Calculated properties

Crystal & Space group & Method & Result \\
\hline
Ba20As11 & P-1 & r2SCAN+rVV10 & mean Bader charge (Ba) 1.13 e; mean Bader charge (As) -2.02 e \\
NaPdPaTe3 & Cmcm, no. 63 & DFT-r2SCAN & r2SCAN gap without the coupling 0.39 eV \\
LaYMg4 & F-43m, no. 216 & DFT-r2SCAN & permittivity at 633 nm (ε1) -6.0; permittivity at 633 nm (ε2) 16 \\
HfV5Mo6 & Immm, no. 71 & DFT-r2SCAN & states at Fermi level with spin-orbit coupling 0.84 per eV per atom \\
LiAgGeF6 & P-31c, no. 163 & DFT-r2SCAN & distance to the next valence band 0.00 eV \\
InCrSnF6 & P3m1, no. 156 & r2SCAN+U+rVV10 shifted to the HSE06 gap & onset of direct absorption at 1 per μm 3.51 eV; theoretical onset above band gap 0.01 eV; onset of direct absorption at 10 per μm 3.67 eV; direct absorption at 589 nm 0.00 per μm; efficiency of an ideal solar cell 0.5 μm thick by direct absorption 1.2 % \\
Mg5Rh2 & P63/mmc, no. 194 & DFT-r2SCAN & permittivity at 633 nm (ε1) -7.6; permittivity at 633 nm (ε2) 17 \\
RbSrInTe3 & Cmcm, no. 63 & r2SCAN+rVV10 & quadrupole coupling size (Sr) 21.2 MHz; highest NQR line (Sr) 3.50 MHz; field gradient Vzz (In) -11.6 ×10²¹ V/m²; field gradient's asymmetry (In) 0.46; quadrupole coupling size (In) 216 MHz; highest NQR line (In) 35.4 MHz \\